First-principles data

hexagonal ordered Sn<sub>0.5</sub>Si<sub>0.5</sub>C (No. 187); rVV10; highest Γ-point phonon frequency of the simulation cell 973.2 1/cm
tetragonal HfZrTi<sub>2</sub>O<sub>8</sub> (No. 82); GGA-PBEsol; highest Γ-point phonon frequency of the simulation cell 766.7 1/cm